First-principles data

At the CCSD(T)//ωB97X-D3(BJ) level, gaseous BMe2(CH2tBu) (name: dimethyl(neopentyl)borane) shows an IE_v of 10.19 eV and an IP_ad of 9.18 eV. According to PBE0-D3(BJ)//ωB97X-D3(BJ), gaseous ZrCl3(hmds) (name: (bis(trimethylsilyl)amido)trichlorozirconium) (remark: not checked against measurements) has an IE_v of 9.05 eV, an IP_ad of 8.54 eV, a vertical electron affinity of 0.58 eV, an electron affinity (adiabatic) of 1.28 eV and a vertical detachment energy of the anion of 1.91 eV. According to PBE0-D3(BJ)//ωB97X-D3(BJ), gaseous Mg(EtCp)F (name: (ethylcyclopentadienyl)fluoromagnesium) (remark: not checked against measurements) has an IE_v of 8.68 eV, an IP_ad of 8.31 eV, an electron affinity (adiabatic) of 0.26 eV and a vertical detachment energy of the anion of 1.02 eV. According to r2SCAN-D4//ωB97X-D3(BJ), gaseous AsCl2(hmds) (name: (bis(trimethylsilyl)amino)dichloroarsine) (remark: not checked against measurements) has an IE_v of 8.65 eV, an IP_ad of 8.26 eV, an electron affinity (adiabatic) of 1.73 eV and a vertical detachment energy of the anion of 3.35 eV. According to ωB97M-V//ωB97X-D3(BJ), gaseous LaCp2(SiH3) (name: bis(cyclopentadienyl)(silyl)lanthanum) (remark: not checked against measurements) has an IE_v of 7.38 eV, an adiabatic ionisation energy to the rearranged cation of 6.77 eV, a vertical electron affinity of 0.51 eV, an electron affinity (adiabatic) of 0.68 eV and a vertical detachment energy of the anion of 0.65 eV. According to CCSD(T)//ωB97X-D3(BJ), gaseous WCp(CO) (name: carbonyl(cyclopentadienyl)tungsten) (remark: not checked against measurements; a ground state's spin is unsure) has an IE_v of 7.05 eV, an IP_ad of 6.48 eV and a vertical electron affinity of 0.84 eV. According to B2GP-PLYP-D3(BJ)//ωB97X-D3(BJ), gaseous WO2(NEt2)2 (name: bis(diethylamido)dioxotungsten) (remark: not checked against measurements; spin-contaminated) has an IE_v of 8.10 eV. At the PBE0-D3(BJ)//ωB97X-D3(BJ) level, gaseous Cr(C2Me2)(CO)4 (name: (2-butyne)tetracarbonylchromium) (remark: not checked against measurements) shows an IE_v of 7.62 eV, an IP_ad of 7.38 eV, a vertical electron affinity of 0.69 eV, an electron affinity (adiabatic) of 1.13 eV and a vertical detachment energy of the anion of 1.64 eV. At the r2SCAN-D4//ωB97X-D3(BJ) level, gaseous Hf(NHMe)(NMe2)3 (name: tris(dimethylamido)(methylamido)hafnium) (remark: not checked against measurements) shows an IE_v of 6.80 eV and an IP_ad of 6.59 eV. According to CCSD(T)//ωB97X-D3(BJ), gaseous MoCpCl2 (name: dichloro(cyclopentadienyl)molybdenum) (remark: not checked against measurements) has an IE_v of 7.57 eV, an IP_ad of 7.26 eV, a vertical electron affinity of 1.61 eV, an electron affinity (adiabatic) of 1.82 eV and a vertical detachment energy of the anion of 1.98 eV. According to ωB97M-V//ωB97X-D3(BJ), gaseous Cr(CO)5(PH3) (name: pentacarbonyl(phosphine)chromium) (remark: not checked against measurements; the double hybrid and the other functionals disagree) has an IE_v of 7.75 eV. At the CCSD(T)//ωB97X-D3(BJ) level, gaseous ScCl3(NHMe2) (name: trichloro(dimethylamine)scandium) (remark: not checked against measurements) shows an IE_v of 10.99 eV, an adiabatic ionization potential (cation consists of loosely bound fragments) of 9.75 eV, an electron affinity (adiabatic) of 0.37 eV and a vertical detachment energy of the anion of 1.22 eV. According to B2GP-PLYP-D3(BJ)//ωB97X-D3(BJ), gaseous LaCl2(NEt2) (name: dichloro(diethylamido)lanthanum) (remark: not checked against measurements) has an IE_v of 8.24 eV, an IP_ad of 7.40 eV, a vertical electron affinity of 0.86 eV, an electron affinity (adiabatic) of 0.96 eV and a vertical detachment energy of the anion of 1.07 eV. According to ωB97M-V//ωB97X-D3(BJ), gaseous Co(CO)(NO)(PMe3) (name: carbonyl(nitrosyl)(trimethylphosphine)cobalt) (remark: not checked against measurements; spin-contaminated) has an IE_v of 6.75 eV, an IP_ad of 6.32 eV, a vertical electron affinity of 0.33 eV, an electron affinity (adiabatic) of 0.71 eV and a vertical detachment energy of the anion of 1.10 eV. At the B2GP-PLYP-D3(BJ)//ωB97X-D3(BJ) level, gaseous Zr(OMe)4(PH3) (name: tetramethoxo(phosphine)zirconium) (remark: not checked against measurements) shows an IE_v of 9.07 eV and an adiabatic ionization potential (cation consists of loosely bound fragments) of 7.55 eV. According to B2GP-PLYP-D3(BJ)//ωB97X-D3(BJ), gaseous GaMe2(iPr-amd) (name: (N,N'-diisopropylacetamidinato)dimethylgallium) (remark: not checked against measurements) has an IE_v of 7.60 eV and an IP_ad of 7.31 eV. At the r2SCAN-D4//ωB97X-D3(BJ) level, gaseous Si(GeH3)(NMe2)3 (name: tris(dimethylamino)(germyl)silane) (remark: not checked against measurements) shows an IE_v of 7.10 eV and an IP_ad of 6.98 eV. At the CCSD(T)//ωB97X-D3(BJ) level, gaseous Te(NH2)(NHtBu) (name: amido(tert-butylamido)tellurium) (remark: not checked against measurements) shows an IE_v of 8.02 eV, an electron affinity (adiabatic) of 0.28 eV and a vertical detachment energy of the anion of 1.41 eV. According to PBE0-D3(BJ)//ωB97X-D3(BJ), gaseous ZrCl3(dmae) (name: trichloro(2-dimethylaminoethoxo)zirconium) (remark: not checked against measurements) has an IE_v of 9.93 eV, an adiabatic ionisation energy to the rearranged cation of 8.17 eV, a vertical electron affinity of 0.31 eV, an electron affinity (adiabatic) of 0.79 eV and a vertical detachment energy of the anion of 1.27 eV. At the CCSD(T)//ωB97X-D3(BJ) level, gaseous ScCl2(NEt2) (name: dichloro(diethylamido)scandium) (remark: not checked against measurements) shows an IE_v of 8.49 eV, an IP_ad of 7.95 eV, a vertical electron affinity of 0.17 eV, an electron affinity (adiabatic) of 0.96 eV and a vertical detachment energy of the anion of 1.26 eV. According to CCSD(T)//ωB97X-D3(BJ), gaseous CrO2H(NMe2) (name: (dimethylamido)hydridodioxochromium) (remark: not checked against measurements; a large triples correction; spin-contaminated) has an IE_v of 10.53 eV. According to PBE0-D3(BJ)//ωB97X-D3(BJ), gaseous P(NHMe)3 (name: tris(methylamino)phosphine) (remark: not checked against measurements) has an IE_v of 7.70 eV and an IP_ad of 6.88 eV. According to B2GP-PLYP-D3(BJ)//ωB97X-D3(BJ), gaseous Fe(chd)(CO)3 (name: tricarbonyl(1,3-cyclohexadiene)iron) (remark: not checked against measurements; the double hybrid and the other functionals disagree) has an IE_v of 8.75 eV and an IP_ad of 8.31 eV. At the PBE0-D3(BJ)//ωB97X-D3(BJ) level, gaseous Co(CF3)(CO)4 (name: tetracarbonyl(trifluoromethyl)cobalt) (remark: not checked against measurements; the double hybrid and the other functionals disagree) shows an IE_v of 8.94 eV, an IP_ad of 8.17 eV, a vertical electron affinity of 0.50 eV, an electron affinity (adiabatic) of 1.33 eV and a vertical detachment energy of the anion of 2.46 eV. At the CCSD(T)//ωB97X-D3(BJ) level, gaseous PhPO3H2 (name: phenylphosphonic acid) shows an IE_v of 9.68 eV. At the CCSD(T)//ωB97X-D3(BJ) level, gaseous SiPhCl2 (name: dichloro(phenyl)silicon) (remark: not checked against measurements) shows an IE_v of 7.94 eV, an IP_ad of 6.81 eV, a vertical electron affinity of 1.55 eV, an electron affinity (adiabatic) of 2.40 eV and a vertical detachment energy of the anion of 3.25 eV. At the r2SCAN-D4//ωB97X-D3(BJ) level, gaseous La(NH2)(NMe2)2 (name: amidobis(dimethylamido)lanthanum) (remark: not checked against measurements) shows an IE_v of 6.51 eV, an IP_ad of 6.38 eV, a vertical electron affinity of 0.27 eV, an electron affinity (adiabatic) of 0.36 eV and a vertical detachment energy of the anion of 0.48 eV. At the ωB97M-V//ωB97X-D3(BJ) level, gaseous Fe(CO)3(thf) (name: tricarbonyl(tetrahydrofuran)iron) (remark: not checked against measurements) shows an IE_v of 6.69 eV. At the CCSD(T)//ωB97X-D3(BJ) level, gaseous MoCl(NCMe)2 (name: bis(acetonitrile)chloromolybdenum) (remark: not checked against measurements) shows an IE_v of 7.71 eV, a vertical electron affinity of 1.14 eV and a vertical detachment energy of the anion of 1.91 eV. At the B2GP-PLYP-D3(BJ)//ωB97X-D3(BJ) level, gaseous La(allyl)3 (name: tris(allyl)lanthanum) (remark: not checked against measurements) shows an IE_v of 7.36 eV, an IP_ad of 6.83 eV, an electron affinity (adiabatic) of 0.38 eV and a vertical detachment energy of the anion of 0.46 eV. At the ωB97M-V//ωB97X-D3(BJ) level, gaseous V(SMe)4 (name: tetrakis(methanethiolato)vanadium) (remark: not checked against measurements; the double hybrid and the other functionals disagree) shows an IE_v of 8.03 eV and an IP_ad of 7.60 eV. At the PBE0-D3(BJ)//ωB97X-D3(BJ) level, gaseous Y(NH2)(NMe2)2 (name: amidobis(dimethylamido)yttrium) (remark: not checked against measurements) shows an IE_v of 7.04 eV, an IP_ad of 6.81 eV, an electron affinity (adiabatic) of 0.39 eV and a vertical detachment energy of the anion of 0.66 eV.